Simulation summary

Task: estimate the LDA result for polar orthorhombic (Pca21) ZrO₂ with La on 6.25% of the cation sites and Nb on 6.25% of the cation sites (σ = 0, one Zr₂₈La₂Nb₂O₆₄ SQS supercell, coherent polarization reversal with polar/spacer layer exchange) (remark: the same calculation in r2SCAN+rVV10 missed its lab check; real films switch at far lower fields).
Answer: intrinsic coercive field from the maximum slope of the switching path, forward 7.6 MV/cm and intrinsic Ec from the steepest slope of the path (backward) 8.6 MV/cm

Task: estimate the PBEsol result for the polar Pca2₁ phase of ZrO₂ with 6.25 cat.% Gd and compensating vacancies on 1.56% of O sites ((111) epitaxial film, biaxial strain of 0%, alloy modelled by one Zr₃₀Gd₂O₆₃ SQS, spatially uniform switching via a tetragonal structure) (remark: the same calculation in r2SCAN+rVV10 missed its lab check; real films switch at far lower fields).
Answer: intrinsic coercive field from the maximum slope of the switching path, forward 6.8 MV/cm and intrinsic Ec from the steepest slope of the path (backward) 5.0 MV/cm

Task: estimate the r²SCAN+rVV10 result for polar orthorhombic (Pca21) ZrO2 with Nb on 3.12% of the cation sites and N on 1.56% of the anion sites (stress-free, one quasi-random Zr31NbO63N cell, uniform polarization reversal through the tetragonal structure) (remark: this method missed its lab check; real films switch at far lower fields).
Answer: intrinsic coercive field from the maximum slope of the switching path, forward 10.0 MV/cm and intrinsic Ec from the steepest slope of the path (backward) 10.6 MV/cm

Q: What does r²SCAN+rVV10 give for wurtzite AlN with Sc on 20.8% of the cation sites (stress-free, one quasi-random Al38Sc10N48 cell, uniform polarization reversal through the layered hexagonal structure) (remark: this method missed its lab check; real films switch at far lower fields)?
A: The intrinsic coercive field from the maximum slope of the switching path, forward is 20.1 MV/cm and the intrinsic Ec from the steepest slope of the path (backward) is 20.0 MV/cm.

Q: What does r²SCAN+rVV10 give for polar orthorhombic (Pca21) ZrO2 with Ge on 6.25% of the cation sites ((001) film at -1% biaxial strain, one quasi-random Zr30Ge2O64 cell, uniform polarization reversal with oxygen crossing the cation planes, through Pbcm) (remark: this method missed its lab check; real films switch at far lower fields)?
A: The intrinsic coercive field from the maximum slope of the switching path, forward is 16.1 MV/cm and the intrinsic Ec from the steepest slope of the path (backward) is 16.2 MV/cm.

Q: What does r2SCAN give for polar orthorhombic (Pca21) Hf0.5Zr0.5O2 with Ge on 6.25% of the cation sites and uncompensated vacancies on 1.56% of the O sites (stress-free, one quasi-random Hf15Zr15Ge2O63 cell, uniform polarization reversal with oxygen crossing the cation planes, through Pbcm) (remark: the same calculation in r2SCAN+rVV10 missed its lab check; real films switch at far lower fields)?
A: The intrinsic coercive field from the maximum slope of the switching path, forward is 16.1 MV/cm and the intrinsic Ec from the steepest slope of the path (backward) is 16.1 MV/cm.

Q: What does r2SCAN give for polar orthorhombic Hf₀.₅Zr₀.₅O₂ whose cation sites are 3.12% La and 3.12% Ga, with 1.56% of the O sites vacant to compensate (stress-free, single Hf₁₅Zr₁₅LaGaO₆₃ special quasirandom structure, collective polarization reversal through the Pbcm intermediate with oxygen crossing the cation planes) (remark: the same calculation in r2SCAN+rVV10 missed its lab check; real films switch at far lower fields)?
A: The intrinsic coercive field from the maximum slope of the switching path, forward is 16.6 MV/cm and the intrinsic Ec from the steepest slope of the path (backward) is 16.0 MV/cm.

Q: What does r2SCAN give for polar orthorhombic (Pca21) Hf0.5Zr0.5O2 with Gd on 12.5% of the cation sites and Nb on 12.5% of the cation sites (stress-free, one quasi-random Hf12Zr12Gd4Nb4O64 cell, uniform polarization reversal through the tetragonal structure) (remark: the same calculation in r2SCAN+rVV10 missed its lab check; real films switch at far lower fields)?
A: The intrinsic coercive field from the maximum slope of the switching path, forward is 5.9 MV/cm and the intrinsic Ec from the steepest slope of the path (backward) is 8.4 MV/cm.

Q: What does r2SCAN give for the polar Pca2₁ phase of Hf₀.₅Zr₀.₅O₂ with 12.5 cat.% Sb and compensating vacancies on 3.12% of O sites (σ = 0, one Hf₁₄Zr₁₄Sb₄O₆₂ SQS supercell, coherent polarization reversal with polar/spacer layer exchange) (remark: the same calculation in r2SCAN+rVV10 missed its lab check; real films switch at far lower fields)?
A: The intrinsic coercive field from the maximum slope of the switching path, forward is 8.2 MV/cm and the intrinsic Ec from the steepest slope of the path (backward) is 4.2 MV/cm.

Q: What does r²SCAN+rVV10 give for Ce-substituted Pca2₁ Hf₀.₅Zr₀.₅O₂, 6.25% of cation sites (film orientation (111), biaxial strain +2%, one Hf₁₅Zr₁₅Ce₂O₆₄ SQS, switching path: uniform, polar ↔ spacer layer swap) (remark: this method missed its lab check; another path to the same state is lower; real films switch at far lower fields)?
A: The intrinsic coercive field from the maximum slope of the switching path, forward is 13.2 MV/cm and the intrinsic Ec from the steepest slope of the path (backward) is 13.1 MV/cm.

Task: estimate the PBEsol result for hexagonal wurtzite GaN with a cation-site Mg fraction of 8.33% and an anion-site O fraction of 8.33% (0 GPa, one Ga₄₄Mg₄N₄₄O₄ quasirandom supercell, spatially uniform +P to −P switching through P6_3/mmc) (remark: the same calculation in r2SCAN+rVV10 missed its lab check; real films switch at far lower fields).
Answer: intrinsic coercive field from the maximum slope of the switching path, forward 37.1 MV/cm and intrinsic Ec from the steepest slope of the path (backward) 36.9 MV/cm

Q: What does LDA give for wurtzite Al0.67Sc0.33N with Zn on 18.8% of the cation sites and compensating vacancies on 6.25% of the N sites (stress-free, one quasi-random Al23Sc16Zn9N45 cell, uniform polarization reversal through the layered hexagonal structure) (remark: the same calculation in r2SCAN+rVV10 missed its lab check; real films switch at far lower fields)?
A: The intrinsic coercive field from the maximum slope of the switching path, forward is 8.3 MV/cm and the intrinsic Ec from the steepest slope of the path (backward) is 6.5 MV/cm.